DFT results

compound	system	functional	remark	result
gaseous tetraisopropoxotitanium (Ti(OiPr)4)	Ti atom (bonded to 4 O), isolated molecule	r2SCAN+rVV10	-	shortest bond length Ti-O 1.80 Å; longest bond length Ti-O 1.81 Å
gas-phase ion-pair dissociation e⁻ + BaF2 → BaF⁺ + F⁻ + e⁻	-	B2GP-PLYP-D3(BJ)//ωB97X-D3(BJ)	not checked against measurements	thermochemical threshold energy at 0 K 7.38 eV